DFT results

Formula	Symmetry	System	Functional	Remark	Defect concentration at which κ_latt(300 K) is 10% below its defect-free value [per cm³]	Defect concentration at which κ_latt(300 K) is 50% below its defect-free value [per cm³]
3C-SiC	F-43m	Rh on C's site, charge +1, no free-carrier scattering	PBEsol (partly with r2SCAN force constants) + T-matrix and Boltzmann transport	the same calculation in r2SCAN missed its lab check on dopants that give free carriers; the defect's scattering is probably a little low; may not be converged in the phonon mesh; from a small supercell, whose images affect the defect strongly	4.3e+18	5.9e+19
zinc-blende GeSi	F-43m	C on Ge's site, ordered model, neutral	PBEsol (partly with r2SCAN force constants) + T-matrix and Boltzmann transport	the same calculation in r2SCAN missed its lab check; the real, disordered material conducts heat much less well	1.2e+19	1.8e+20
zinc-blende GaAs	F-43m	interstitial P, charge +1, no free-carrier scattering	r2SCAN + T-matrix and Boltzmann transport	this method missed its lab check on dopants that give free carriers; the defect's scattering is probably a little low	3.4e+18	5.7e+19
wurtzite ZnO	-	P replacing O (P_O), direction-averaged, defect charge -1, carrier-phonon scattering not included	r2SCAN + T-matrix and Boltzmann transport	this method missed its lab check on dopants that give free carriers; the defect's scattering is probably a little low; the change in the bonds probably reaches beyond the atoms calculated	2e+19	3.3e+20